Calculated properties

Task: estimate the DFT-r2SCAN result for Mg3In2Si3O12 (Ia-3d).
Answer: enthalpy of formation -2.7 eV per atom

Q: What does r²SCAN+rVV10 give for Ni4AlPSe4 (P-3m1)?
A: The enthalpy of formation is -0.5 eV per atom.